HSE06 predicts that NaMg2CoH8 in P-3m1 has a calculated band gap of 3.03 eV.

HSE06 gives NiFe2(PO4)2 in P21 a calculated band gap of 3.37 eV.

r2SCAN+rVV10 predicts that HgP in R-3m has a calculated band gap of 0.27 eV.

HSE06 gives Sr3Ti2NbO9 in P-3m1 a calculated band gap of 0.00 eV.

HSE06 predicts that Cs2YPaS4 in P2/m has a calculated band gap of 0.00 eV.

HSE06 gives ZnCm2(SO4)2(TeO3)2 in P-1 a calculated band gap of 5.83 eV.

HSE06 gives CaV5O7 in P21/m a calculated band gap of 1.13 eV.

HSE06 gives Ta2VSe6 in C2/m a calculated band gap of 0.32 eV.

HSE06 gives ZnGeF6 in P-31c a calculated band gap of 7.18 eV.

r2SCAN+rVV10 gives CuSe3I in R-3m a calculated band gap of 1.29 eV. Measurements on it find a band gap of 1.95 eV.

r2SCAN predicts that BaPt3Ge2 in C2/m has a calculated band gap of 0.00 eV.

HSE06 predicts that PbLu2S4 in Pnma has a calculated band gap of 2.85 eV.

HSE06 predicts that Ba2Rh2SnSi in P4mm has a calculated band gap of 0.00 eV.

HSE06 predicts that Ba3Sn2P4 in C2/c has a calculated band gap of 0.44 eV.

HSE06 gives C12H16O3S in P21 a calculated band gap of 4.91 eV.

HSE06 gives ScTeS in Cmcm a calculated band gap of 0.00 eV.

HSE06 gives C21H48N3NaZn in P1 a calculated band gap of 4.02 eV.

HSE06 predicts that Ba2AgP in R-3m has a calculated band gap of 1.12 eV.

HSE06 predicts that RbK3(TeO3)2 in P-3 has a calculated band gap of 4.73 eV.

HSE06 gives C11H13N5NiOS4 in P21 a calculated band gap of 2.17 eV.

HSE06 predicts that Ca2SnIrO6 in P21/c has a calculated band gap of 1.68 eV.

HSE06 gives MgVF6 in C2/m a calculated band gap of 3.30 eV.

HSE06 gives KScVCl6 in P-31c a calculated band gap of 3.33 eV.

r2SCAN predicts that YIr2Ge4 in Pnma has a calculated band gap of 0.00 eV.